| crystal | case | functional | remark | ⁶⁷Zn C_Q [MHz] |
|---|---|---|---|---|
| amorphous Ga-Zn oxide (Ga:Zn = 1:5) | Zn atom (bonded to 4 O; 3.79 Å from the defect) at interstitial H (charge -1; as H on metal; nearest metals Zn at 1.6 Å, Ga at 2.6 Å, Zn at 2.7 Å, Zn at 3.0 Å and Ga at 3.0 Å) | LAK on r2SCAN geometries | such values missed their lab check; a learned potential made the glass; usually not the lowest form at this charge; includes a lasting rearrangement of the glass | 11.0 |